Computed values

Formula, Symmetry, Theory, Formation energy from the elements [eV atom⁻¹]
monoclinic BiSbO₄, "P2₁/c, #14", r²SCAN, -1.4
La2W2C3, P21/c, r²SCAN, -0.3
tetragonal CoMnSe₂, "P4̄m2, #115", r2SCAN+rVV10, -0.5
orthorhombic Ba₂Au₆GaGe, "Immm, #71", r²SCAN, -0.5
rhombohedral Hf₃Fe₈In, "R3m, #160", r²SCAN, -0.2
tetragonal Ag₄SbSe₅, "I4/m, #87", r²SCAN, -0.1
SrMgZn, P4/nmm, r²SCAN, -0.2
tetragonal LaCu₄Al₂, "I4/mmm, #139", r²SCAN, -0.3
trigonal AlH₄, "P3̄1m, #162", r2SCAN+rVV10, 0.0
orthorhombic YNiCu₃, "Cmcm, #63", r²SCAN, -0.1
tetragonal TaPd₆Te, "P4/mmm, #123", r²SCAN, -0.4
rhombohedral TaV₃Te₈, "R3̄m, #166", r2SCAN+rVV10, -0.5
triclinic AgGa(IO₃)₄, "P1̄, #2", r2SCAN+rVV10, -0.6
orthorhombic Bi₂PdO₅, "Pnma, #62", r²SCAN, -0.9
orthorhombic Ba₂RhCu, "Amm2, #38", r²SCAN, -0.1
rhombohedral Na₂Mn₂Cl₃F₃, "R32, #155", r2SCAN+U, -2.4